{"formula": "MnNi₂Al₄", "sg": "R3̄m", "xc": "LDA+SOC", "DOS within ~0.2 eV of EF [states/eV per atom]": 0.704, "maximum site-projected spin moment [Bohr magnetons]": 1.528, "largest single-atom μ_orb (magnitude) [Bohr magnetons]": 0.046}
{"formula": "CaAl₂S₄ (calcium thioaluminate)", "sg": "I422", "case": "+0.8% uniaxial strain along [100]", "xc": "PET-OMAD-S (machine-learned potential)", "cell volume per atom [Å³/atom]": 21.2}
{"formula": "Tl2AsBi", "sg": "I-42d", "case": "on the lattice of In2AsBi", "xc": "DFT (LDA)", "DOS within ~0.2 eV of EF [states/eV per atom]": 0.154}
{"formula": "ordered InP₀.₄Sb₀.₆", "sg": "Immm", "xc": "mBEEF", "remark": "doubtful: it includes the strain energy of another functional's geometry", "formation energy per atom [eV/atom]": 0.05}
{"formula": "Mn5P3", "sg": "I4/mcm", "xc": "DFT (r2SCAN)", "stiffness matrix element C13 [GPa]": 97.86, "stiffness matrix element C33 [GPa]": 164.3, "stiffness matrix element C44 [GPa]": 80.40, "maximum site-projected spin moment [Bohr magnetons]": 3.189, "νH": 0.258, "longitudinal wave velocity of the polycrystalline aggregate [km/s]": 6.265}
{"formula": "Nb₃VCr₂Co₂", "sg": "Fmm2", "xc": "DFT (PBEsol)", "cell volume per atom [Å³/atom]": 13.5}
{"formula": "C₃BrN", "sg": "P2₁/m", "case": "at 8 GPa", "xc": "HSE06+D3", "cell volume per atom [Å³/atom]": 14.0}
{"formula": "HfZrMo₄O₁₆", "sg": "C2", "case": "at 10 GPa", "xc": "B3PW91", "calculated band gap [eV]": 4.63}